Relaxed structures from a DFT study of these cases:
- Zn on Ga's site with added H near the interface of Al2O3 on cation-terminated In0.5Ga0.5As(001)
- Zn on Ga's site near the interface of Al2O3 on cation-terminated In0.5Ga0.5As(001)

They can include metastable forms and reference structures, such as a clean host or a free molecule. Learned potentials proposed many of the starting structures, and made any amorphous part.

A periodic cell (Al58As48Ga27H3In28O98Zn, charge -2), relaxed in r2SCAN:
263
Lattice="11.849 0 0 0 11.7451 0 0.4268 0.5867 31.418" pbc="T T T"
In 0.46 0.117 0.052
Ga 9.182 3.116 0.058
O 7.919 10.614 0.121
In 11.394 6.593 0.323
In 6.165 0.066 0.441
Ga 2.667 3.477 0.379
Ga 2.909 9.165 0.887
Ga 8.944 9.257 0.924
As 7.61 1.898 1.622
As 4.188 5.063 1.584
As 10.197 4.729 1.704
As 1.635 1.716 1.827
As 7.398 7.559 1.753
As 1.452 7.55 1.893
As 10.505 10.844 1.879
As 4.409 10.681 2.006
In 5.829 3.482 2.891
In 11.859 3.263 3.142
Ga 8.937 0.417 3.194
Ga 8.777 6.188 3.212
Ga 2.882 6.096 3.309
In 5.993 9.043 3.334
In 11.869 9.22 3.337
Ga 2.984 0.422 3.382
As 4.443 1.934 4.655
As 10.242 1.873 4.705
As 7.45 4.686 4.658
As 4.247 7.668 4.736
As 10.231 7.654 4.685
As 7.579 10.645 4.694
As 1.535 4.668 4.782
As 1.666 10.621 4.809
In 5.966 0.38 6.115
In 11.843 0.375 6.147
Ga 8.848 3.276 6.143
In 5.905 6.202 6.126
Ga 8.9 9.147 6.137
Ga 3 3.263 6.165
In 11.824 6.216 6.174
Ga 2.998 9.144 6.24
As 1.631 1.8 7.643
As 10.229 4.72 7.623
As 7.523 7.676 7.61
As 4.385 10.647 7.639
As 10.271 10.607 7.626
As 7.54 1.8 7.67
As 4.346 4.734 7.651
As 1.605 7.663 7.664
Ga 8.878 6.183 9.041
Ga 2.997 0.332 9.085
Ga 8.921 0.317 9.09
In 5.948 3.282 9.118
In 11.861 3.272 9.078
Ga 2.985 6.195 9.088
In 11.856 9.145 9.095
In 5.951 9.152 9.091
As 10.294 7.576 10.52
As 4.356 1.791 10.577
As 10.272 1.8 10.581
As 1.612 4.749 10.563
As 7.551 4.774 10.58
As 4.364 7.648 10.566
As 1.617 10.614 10.559
As 7.571 10.585 10.584
Ga 8.892 8.983 11.931
In 6.008 0.367 12.035
In 11.924 0.387 12.029
Ga 2.983 3.283 11.99
Ga 8.931 3.321 12.015
Ga 2.965 9.106 11.97
In 5.981 6.228 12.078
In 11.895 6.189 12.083
As 10.48 10.288 13.29
As 4.354 10.566 13.365
As 1.617 1.893 13.515
As 7.576 1.906 13.467
As 4.359 4.722 13.481
As 10.324 4.7 13.569
As 7.609 7.648 13.596
As 1.653 7.675 13.555
H 9.453 11.055 14.115
Ga 3.045 0.336 14.754
Ga 3.039 6.175 14.944
In 5.958 9.227 14.907
In 5.921 3.268 14.972
In 11.916 3.31 15.141
Ga 8.977 6.116 15.073
In 11.835 8.964 15.13
Zn 8.724 0.75 15.223
As 1.583 10.755 16.221
As 4.503 1.514 16.32
As 7.439 10.807 16.347
As 4.49 7.623 16.378
As 7.605 4.585 16.526
As 1.787 4.764 16.513
As 10.418 1.721 16.607
As 10.351 7.46 16.715
Ga 2.894 9.107 17.407
Ga 8.753 9.165 17.514
Ga 3.094 2.943 17.624
In 6.401 6.496 17.794
In 0.43 0.527 18.059
Ga 8.889 2.935 18.07
O 1.538 8.034 18.156
In 6.113 0.416 18.283
In 0.501 6.216 18.33
O 7.393 8.191 18.41
O 1.671 2.14 18.596
O 7.903 1.536 18.93
O 4.375 3.343 18.941
H 9.517 3.902 19.11
O 2.83 10.053 19.099
O 8.778 10.186 19.155
O 3.42 6.032 19.517
O 4.374 0.705 19.589
Al 1.39 9.006 19.603
O 5.744 10.235 19.722
O 0.787 4.636 19.777
Al 4.63 4.846 19.788
O 6.114 5.845 19.789
Al 7.249 9.315 19.787
O 11.531 9.333 19.844
O 11.729 11.752 19.991
Al 1.206 2.967 20.079
Al 10.242 10.651 20.147
Al 4.079 10.793 20.154
O 11.846 6.962 20.484
Al 4.428 2.25 20.568
Al 8.076 1.468 20.746
O 11.512 2.505 20.798
O 6.33 2.194 20.891
Al 3.16 6.82 21.006
O 2.319 8.324 20.95
O 9.639 0.491 21.121
O 2.657 2.931 21.093
O 7.259 8.207 21.207
Al 0.525 5.516 21.264
Al 11.06 8.345 21.35
O 4.814 4.02 21.37
Al 6.26 6.712 21.364
O 9.646 9.556 21.44
O 8.624 3.087 21.509
Al 11.481 0.86 21.663
O 3.25 10.608 21.81
Al 10.355 3.285 21.94
Al 6.768 3.674 21.91
O 7.402 11.897 21.889
O 2.192 5.661 22
O 4.615 6.928 21.992
O 4.365 1.184 22.151
O 11.027 4.903 22.239
O 6.985 5.424 22.347
O 1.321 0.915 22.382
Al 3.134 4.074 22.441
O 9.96 7.385 22.469
Al 8.553 8.54 22.507
O 0.398 9.046 22.529
Al 2.215 9.239 22.483
Al 6.046 1.062 22.587
Al 9.039 11.454 22.798
Al 2.941 12.098 22.815
O 10.922 11.422 23.045
O 11.083 2.272 23.211
O 6.575 2.665 23.346
Al 10.345 6.029 23.504
O 1.667 3.733 23.602
O 2.939 8.081 23.639
O 4.226 4.73 23.699
O 8.597 9.941 23.684
Al 1.128 2.039 23.797
Al 3.865 6.539 23.823
O 7.668 7.654 23.827
Al 11.865 10.206 23.84
O 8.889 1.144 23.918
Al 7.336 5.957 24.038
O 1.852 10.314 24.08
O 9.014 5.131 24.189
O 2.873 1.283 24.345
O 6.226 12.161 24.339
O 11.831 6.335 24.441
Al 7.382 1.736 24.587
Al 1.256 5.082 24.744
O 5.345 6.777 24.741
Al 10.385 1.612 24.868
Al 8.225 8.895 25.108
Al 2.465 8.961 25.111
O 12.165 1.378 25.206
O 6.872 4.74 25.223
O 11.078 9.508 25.242
Al 5.11 4.626 25.252
O 2.705 5.917 25.262
O 6.401 9.495 25.373
O 9.548 7.502 25.528
O 10.328 3.301 25.722
Al 8.625 4.085 25.653
Al 11.477 7.734 25.721
Al 6.118 11.175 25.818
Al 3.763 1.436 25.883
Al 5.449 8.119 25.921
O 7.904 2.473 26.041
O 4.71 2.988 25.952
O 1.311 8.28 26.216
O 3.787 8.729 26.221
O 9.812 12.164 26.215
O 1.111 4.257 26.305
O 4.615 11.75 26.498
O 8.641 9.637 26.699
Al 10.335 10.446 26.72
Al 0.806 0.99 26.829
O 4.619 5.317 26.919
Al 2.694 5.067 27.049
O 2.457 1.452 27.107
Al 11.481 3.618 27.075
O 11.217 6.542 27.068
Al 9.452 6.61 27.053
O 6.65 7.422 27.059
O 12.156 11.117 27.059
O 8.844 4.979 27.176
O 6.995 11.996 27.153
Al 8.532 1.171 27.313
Al 2.659 8.056 27.619
Al 4.957 3.609 27.739
O 11.614 2.015 27.828
O 1.967 6.41 27.994
Al 5.709 6.282 28.149
Al 7.657 8.772 28.053
O 3.196 3.762 28.202
O 10.861 9.408 28.229
Al 5.471 12.022 28.345
O 4.978 2.023 28.444
O 8.974 2.544 28.432
O 6.414 4.528 28.422
O 8.919 7.423 28.45
O 4.223 7.515 28.397
O 6.065 9.661 28.427
Al 12.157 6.166 28.492
Al 8.185 4.112 28.626
Al 0.402 10.378 28.636
O 11.816 4.442 28.668
O 2.002 9.481 28.695
Al 3.146 1.908 28.753
O 9.294 11.944 28.761
O 3.766 11.84 29.119
Al 10.569 1.395 29.178
Al 10.011 8.434 29.489
Al 5.237 8.499 29.465
O 8.449 9.451 29.524
O 6.264 7.072 29.714
O 11.477 7.169 29.705
O 11.781 11.747 29.698
Al 3.065 10.432 29.775
Al 8.132 11.116 29.793
O 6.578 11.987 29.802
O 1.785 2.096 29.893
Al 0.699 3.493 30.024
O 8.748 4.659 30.176
O 10.978 2.596 30.561
O 4.199 9.329 30.607
H 4.114 3.365 30.819
O 1.47 4.665 31.059
O 10.422 8.783 31.219
O 2.162 10.781 31.236
In 7.089 5.935 31.392

A periodic cell (Al58As48Ga27H3In28O98Zn, charge -1, net moment 1 μB), relaxed in r2SCAN:
263
Lattice="11.849 0 0 0 11.7451 0 0.4268 0.5867 31.418" pbc="T T T"
In 6.629 5.525 0.001
In 0.467 0.122 0.052
Ga 9.156 3.128 0.08
O 7.916 10.618 0.122
Ga 2.68 3.401 0.318
In 11.424 6.607 0.303
In 6.165 0.076 0.444
Ga 2.921 9.181 0.875
Ga 8.978 9.283 0.89
As 4.293 4.915 1.547
As 7.636 1.871 1.641
As 10.236 4.732 1.686
As 1.662 1.7 1.826
As 7.481 7.546 1.76
As 1.511 7.524 1.863
As 10.539 10.832 1.887
As 4.427 10.676 2.003
In 5.874 3.384 2.991
In 0.044 3.258 3.131
Ga 8.987 0.416 3.209
Ga 3.01 6.11 3.248
Ga 8.841 6.152 3.228
In 6.005 9.03 3.313
In 0.062 9.182 3.327
Ga 3.002 0.4 3.387
As 4.458 1.879 4.69
As 10.284 1.881 4.709
As 1.625 4.675 4.704
As 7.494 4.675 4.672
As 10.277 7.631 4.683
As 4.303 7.652 4.733
As 7.62 10.622 4.657
As 1.687 10.598 4.802
In 6.012 0.332 6.127
In 11.869 0.358 6.146
In 5.953 6.188 6.142
In 11.898 6.187 6.145
Ga 8.945 9.142 6.125
Ga 3.027 3.261 6.156
Ga 8.898 3.28 6.164
Ga 3.024 9.128 6.236
As 1.65 1.797 7.619
As 4.371 4.726 7.64
As 10.288 4.73 7.626
As 7.564 7.688 7.592
As 4.413 10.62 7.639
As 10.3 10.597 7.624
As 7.578 1.787 7.654
As 1.637 7.65 7.657
Ga 8.944 6.236 9.036
Ga 3.007 0.323 9.064
Ga 8.95 0.316 9.093
In 5.978 3.267 9.098
In 11.897 3.257 9.088
Ga 3.015 6.185 9.091
In 5.987 9.131 9.101
In 11.885 9.13 9.102
As 4.357 1.792 10.54
As 7.582 4.806 10.515
As 1.643 10.609 10.547
As 10.326 1.767 10.582
As 1.638 4.743 10.561
As 4.396 7.629 10.565
As 10.314 7.623 10.569
As 7.615 10.566 10.577
Ga 8.998 3.374 11.914
In 5.956 0.284 11.951
Ga 2.998 3.269 11.993
Ga 2.98 9.087 11.96
Ga 8.957 9.064 12.039
In 11.917 0.291 12.083
In 6.013 6.209 12.079
In 11.914 6.183 12.083
As 7.378 2.089 13.247
As 4.367 10.528 13.378
As 1.64 1.856 13.489
As 4.372 4.715 13.483
As 1.664 7.671 13.545
As 10.332 10.484 13.48
As 10.346 4.675 13.561
As 7.638 7.626 13.589
H 8.358 1.261 14.063
Ga 3.052 0.311 14.756
Ga 3.033 6.165 14.941
In 5.979 9.172 14.913
In 11.816 9.005 15.046
In 11.935 3.247 15.123
In 5.887 3.298 15.066
Ga 9.006 6.107 15.07
Zn 9.318 11.745 15.243
As 1.599 10.727 16.219
As 4.502 1.483 16.336
As 7.422 10.796 16.332
As 4.493 7.587 16.386
As 7.65 4.568 16.537
As 1.776 4.742 16.502
As 10.423 1.65 16.581
As 10.375 7.473 16.685
Ga 2.899 9.081 17.41
Ga 8.728 9.132 17.506
Ga 3.093 2.933 17.631
In 6.41 6.464 17.804
Ga 8.899 2.861 18.049
In 0.452 0.518 18.054
O 1.54 8.017 18.161
In 6.116 0.395 18.298
In 0.489 6.211 18.317
O 7.394 8.157 18.428
O 1.676 2.136 18.606
O 7.892 1.507 18.936
O 4.374 3.339 18.943
H 9.583 3.814 19.066
O 2.831 10.039 19.098
O 8.77 10.173 19.141
O 3.416 6.028 19.516
O 4.371 0.701 19.596
Al 1.382 8.998 19.599
O 5.747 10.237 19.71
O 0.775 4.635 19.769
Al 4.622 4.841 19.794
O 6.111 5.832 19.799
Al 7.248 9.304 19.788
O 11.525 9.332 19.84
O 11.717 11.752 19.983
Al 1.2 2.968 20.081
Al 10.23 10.646 20.137
Al 4.073 10.788 20.154
O 11.828 6.961 20.478
Al 4.421 2.247 20.575
Al 8.066 1.469 20.754
O 11.509 2.504 20.807
O 6.322 2.195 20.897
Al 3.149 6.818 21.002
O 2.306 8.32 20.952
O 9.628 0.491 21.12
O 2.65 2.934 21.096
O 7.244 8.209 21.215
Al 0.514 5.517 21.256
Al 11.048 8.344 21.346
O 4.807 4.019 21.377
Al 6.249 6.712 21.369
O 9.634 9.552 21.432
O 8.616 3.091 21.507
Al 11.475 0.852 21.651
O 3.239 10.61 21.808
Al 10.347 3.284 21.94
Al 6.757 3.68 21.911
O 7.394 11.906 21.906
O 2.178 5.662 21.997
O 4.602 6.929 21.993
O 4.355 1.187 22.161
O 11.017 4.905 22.236
O 1.308 0.918 22.385
Al 3.123 4.077 22.444
O 6.978 5.43 22.357
O 9.946 7.388 22.473
Al 8.542 8.547 22.509
O 0.385 9.047 22.528
Al 2.202 9.242 22.48
Al 6.036 1.071 22.599
Al 9.03 11.469 22.804
Al 2.928 12.099 22.82
O 10.912 11.431 23.043
O 11.07 2.291 23.227
O 6.567 2.678 23.354
Al 10.337 6.026 23.495
O 1.657 3.739 23.608
O 2.928 8.089 23.641
O 4.213 4.741 23.701
O 8.593 9.95 23.685
Al 1.108 2.047 23.795
Al 3.855 6.548 23.815
O 7.655 7.667 23.836
Al 11.854 10.213 23.833
O 8.881 1.155 23.932
Al 7.332 5.968 24.043
O 1.839 10.321 24.077
O 9.007 5.149 24.214
O 2.858 1.285 24.352
O 11.813 6.346 24.443
O 6.217 12.179 24.357
Al 7.375 1.754 24.596
Al 1.24 5.092 24.741
O 5.328 6.787 24.746
Al 10.371 1.638 24.879
Al 8.217 8.913 25.109
Al 2.452 8.97 25.109
O 12.149 1.407 25.219
O 6.859 4.761 25.239
O 11.067 9.527 25.243
Al 5.096 4.645 25.251
O 2.688 5.925 25.262
O 6.393 9.514 25.387
O 9.527 7.529 25.547
O 10.303 3.322 25.748
Al 8.604 4.106 25.68
Al 11.458 7.748 25.716
Al 6.112 11.195 25.834
Al 3.747 1.45 25.884
Al 5.439 8.133 25.915
O 4.688 3.009 25.959
O 7.885 2.492 26.058
O 1.296 8.293 26.219
O 3.775 8.741 26.225
O 9.799 12.195 26.237
O 1.091 4.277 26.311
O 4.61 11.775 26.519
O 8.632 9.664 26.703
Al 10.328 10.47 26.713
Al 0.791 1.015 26.837
O 4.595 5.337 26.919
Al 2.675 5.084 27.039
O 2.444 1.47 27.115
Al 11.466 3.638 27.083
Al 9.432 6.625 27.06
O 11.197 6.551 27.064
O 6.628 7.442 27.077
O 12.143 11.142 27.064
O 8.811 4.999 27.216
O 6.986 12.017 27.176
Al 8.516 1.209 27.333
Al 2.645 8.073 27.614
Al 4.927 3.633 27.738
O 11.598 2.039 27.847
O 1.959 6.428 27.994
Al 7.658 8.799 28.048
Al 5.673 6.3 28.146
O 3.169 3.783 28.208
O 10.854 9.426 28.225
Al 5.458 12.06 28.348
O 6.366 4.561 28.444
O 4.21 7.534 28.408
O 6.074 9.679 28.438
O 4.964 2.054 28.457
O 8.93 2.589 28.48
Al 12.149 6.183 28.477
O 8.905 7.437 28.464
Al 0.392 10.398 28.635
Al 8.124 4.148 28.668
O 11.794 4.465 28.68
O 1.991 9.5 28.697
Al 3.13 1.93 28.756
O 9.278 11.981 28.78
O 3.754 11.868 29.131
Al 10.56 1.413 29.195
Al 5.226 8.529 29.454
Al 10.014 8.452 29.48
O 8.452 9.468 29.53
O 6.235 7.087 29.738
O 11.466 7.173 29.698
O 11.768 11.763 29.71
Al 3.056 10.452 29.77
Al 8.116 11.132 29.789
O 6.563 12.005 29.815
O 1.766 2.111 29.903
Al 0.683 3.513 30.023
O 8.549 4.684 30.298
O 10.947 2.637 30.567
O 4.199 9.355 30.601
H 4.131 3.307 30.759
O 1.492 4.659 31.063
O 10.454 8.805 31.204
O 2.159 10.787 31.241

A periodic cell (Al58As48Ga27H3In28O98Zn), relaxed in r2SCAN:
263
Lattice="11.849 0 0 0 11.7451 0 0.4268 0.5867 31.418" pbc="T T T"
In 6.542 5.628 0.016
In 0.474 0.115 0.056
Ga 9.109 3.135 0.098
O 7.887 10.595 0.13
Ga 2.674 3.311 0.236
In 11.445 6.606 0.271
In 6.145 0.067 0.451
Ga 8.987 9.276 0.846
Ga 2.924 9.175 0.858
As 4.396 4.746 1.506
As 7.661 1.815 1.653
As 10.271 4.714 1.659
As 7.547 7.47 1.743
As 1.694 1.67 1.823
As 1.562 7.472 1.825
As 10.563 10.78 1.877
As 4.438 10.637 2.005
In 0.066 3.223 3.116
In 5.936 3.275 3.069
Ga 9.036 0.367 3.211
Ga 3.122 6.087 3.179
Ga 8.898 6.078 3.24
In 6.016 8.969 3.277
In 0.098 9.12 3.311
Ga 3.022 0.356 3.392
As 1.708 4.642 4.625
As 7.654 10.549 4.613
As 4.477 1.808 4.713
As 10.324 1.837 4.699
As 7.534 4.633 4.686
As 4.35 7.597 4.72
As 10.312 7.579 4.668
As 1.702 10.553 4.787
In 6.056 0.255 6.121
In 0.115 6.134 6.104
Ga 8.973 9.084 6.119
In 11.904 0.318 6.155
Ga 3.054 3.228 6.152
Ga 8.933 3.219 6.164
In 5.988 6.142 6.16
Ga 3.046 9.086 6.217
As 7.603 1.735 7.642
As 1.683 1.766 7.618
As 4.398 4.683 7.638
As 10.341 4.673 7.58
As 1.669 7.607 7.633
As 7.594 7.642 7.597
As 4.44 10.566 7.62
As 10.32 10.555 7.604
Ga 8.973 6.142 9.009
Ga 3.057 0.289 9.062
Ga 8.972 0.262 9.091
In 6 3.215 9.105
In 11.919 3.219 9.092
Ga 3.04 6.148 9.088
In 6.004 9.092 9.107
In 11.909 9.089 9.078
As 7.613 4.734 10.522
As 10.35 7.533 10.506
As 1.667 10.576 10.519
As 4.401 1.743 10.559
As 10.316 1.751 10.568
As 1.659 4.712 10.553
As 4.409 7.596 10.561
As 7.613 10.547 10.575
Ga 8.935 8.94 11.919
In 6.046 0.325 12.04
In 11.973 0.337 12.019
Ga 3.025 3.242 11.984
Ga 8.967 3.285 12.001
Ga 3.004 9.071 11.96
In 11.941 6.148 12.089
In 6.038 6.169 12.064
As 10.518 10.248 13.27
As 4.381 10.535 13.357
As 1.646 1.863 13.499
As 7.6 1.884 13.452
As 4.396 4.687 13.467
As 1.682 7.655 13.543
As 10.35 4.668 13.553
As 7.639 7.616 13.575
H 9.487 11.042 14.063
Ga 3.07 0.31 14.75
Ga 3.069 6.151 14.932
In 5.979 9.189 14.904
In 5.945 3.238 14.979
In 11.929 3.275 15.138
Ga 9.001 6.089 15.066
In 11.86 8.941 15.136
Zn 8.74 0.719 15.211
As 1.6 10.742 16.213
As 4.507 1.499 16.324
As 7.441 10.791 16.332
As 4.501 7.598 16.378
As 7.626 4.568 16.52
As 1.796 4.75 16.493
As 10.421 1.693 16.6
As 10.36 7.444 16.707
Ga 2.907 9.094 17.408
Ga 8.754 9.153 17.509
Ga 3.089 2.933 17.627
In 6.419 6.475 17.795
In 0.438 0.513 18.055
Ga 8.891 2.909 18.069
O 1.531 8.037 18.145
In 6.105 0.399 18.287
In 0.521 6.21 18.319
O 7.394 8.181 18.405
O 1.655 2.142 18.595
O 7.875 1.535 18.935
O 4.359 3.351 18.942
H 9.526 3.869 19.109
O 2.824 10.055 19.09
O 8.761 10.192 19.139
O 3.385 6.039 19.51
O 4.364 0.716 19.597
Al 1.37 9.014 19.589
O 5.736 10.251 19.704
O 0.756 4.64 19.77
Al 4.601 4.859 19.785
O 6.088 5.855 19.79
Al 7.237 9.316 19.774
O 11.513 9.346 19.829
O 11.703 11.766 19.986
Al 1.183 2.973 20.076
Al 10.217 10.661 20.138
Al 4.063 10.804 20.152
O 11.822 6.974 20.473
Al 4.407 2.264 20.573
Al 8.044 1.49 20.753
O 11.493 2.517 20.813
O 6.304 2.218 20.906
O 2.292 8.34 20.944
Al 3.128 6.833 20.996
O 9.609 0.509 21.121
O 2.632 2.945 21.092
O 7.231 8.224 21.205
Al 0.494 5.528 21.255
Al 11.035 8.355 21.337
O 4.785 4.043 21.372
Al 6.231 6.73 21.361
O 9.625 9.562 21.425
O 8.596 3.109 21.516
Al 11.457 0.865 21.647
O 3.222 10.633 21.804
Al 10.327 3.299 21.942
Al 6.741 3.704 21.915
O 7.377 11.937 21.92
O 2.16 5.678 21.997
O 4.583 6.944 21.986
O 4.336 1.212 22.169
O 10.995 4.921 22.236
O 1.284 0.938 22.391
Al 3.106 4.092 22.435
O 6.96 5.454 22.36
O 9.929 7.403 22.47
Al 8.528 8.567 22.501
O 0.369 9.066 22.52
Al 2.187 9.262 22.47
Al 6.017 1.101 22.607
Al 9.01 11.502 22.809
Al 2.908 12.12 22.819
O 10.893 11.457 23.044
O 11.046 2.322 23.243
O 6.546 2.71 23.365
Al 10.311 6.04 23.49
O 1.639 3.757 23.607
O 2.912 8.108 23.633
O 4.194 4.758 23.698
O 8.579 9.976 23.677
Al 1.081 2.069 23.796
Al 3.84 6.567 23.801
O 7.638 7.697 23.836
Al 11.836 10.232 23.821
O 8.862 1.179 23.951
Al 7.301 5.999 24.048
O 1.82 10.339 24.073
O 8.981 5.184 24.24
O 6.196 0.467 24.374
O 2.833 1.295 24.36
O 11.787 6.368 24.439
Al 7.356 1.786 24.606
Al 1.217 5.115 24.728
O 5.316 6.815 24.731
Al 10.345 1.676 24.893
Al 8.203 8.945 25.1
Al 2.431 8.986 25.098
O 12.124 1.456 25.234
Al 5.072 4.649 25.241
O 11.049 9.555 25.238
O 6.831 4.79 25.251
O 2.664 5.947 25.253
O 6.381 9.547 25.392
O 9.502 7.566 25.557
Al 8.567 4.142 25.708
Al 11.432 7.772 25.706
O 10.266 3.356 25.777
Al 6.103 11.227 25.848
Al 3.724 1.462 25.885
Al 5.424 8.161 25.894
O 4.66 3.024 25.965
O 7.855 2.523 26.075
O 1.274 8.315 26.215
O 3.757 8.758 26.218
O 9.777 0.496 26.268
O 1.066 4.305 26.308
O 4.598 11.8 26.54
O 8.616 9.7 26.699
Al 10.311 10.505 26.698
Al 0.768 1.047 26.842
O 4.564 5.358 26.904
Al 2.651 5.106 27.02
O 2.423 1.49 27.124
Al 11.447 3.664 27.085
Al 9.405 6.647 27.056
O 11.169 6.563 27.051
O 6.598 7.471 27.082
O 12.124 11.173 27.062
O 6.972 12.049 27.201
O 8.756 5.035 27.256
Al 8.486 1.27 27.363
Al 2.626 8.095 27.598
Al 4.889 3.66 27.736
O 11.575 2.068 27.868
O 1.946 6.45 27.985
Al 7.652 8.832 28.035
Al 5.627 6.329 28.127
O 3.135 3.809 28.209
O 10.843 9.448 28.211
Al 12.136 6.202 28.449
O 4.19 7.557 28.409
O 6.077 9.708 28.442
Al 5.438 12.099 28.351
O 4.942 2.088 28.468
O 8.84 2.656 28.541
O 6.299 4.609 28.475
O 8.886 7.458 28.467
Al 12.231 10.415 28.621
Al 8.044 4.211 28.72
O 11.771 4.492 28.684
O 1.98 9.522 28.689
Al 3.108 1.953 28.758
O 9.255 12.039 28.813
O 3.734 11.899 29.146
Al 10.567 1.416 29.221
Al 5.213 8.563 29.433
Al 10.011 8.47 29.46
O 8.454 9.494 29.523
O 6.208 7.112 29.745
O 11.455 7.181 29.678
O 11.763 11.773 29.716
Al 3.042 10.472 29.762
Al 8.092 11.153 29.786
O 6.538 12.024 29.828
O 1.742 2.131 29.915
Al 0.655 3.533 30.018
O 8.346 4.746 30.433
O 10.909 2.676 30.57
O 4.196 9.379 30.587
H 4.143 3.25 30.688
O 1.503 4.652 31.064
O 10.472 8.808 31.181
O 2.15 10.779 31.245
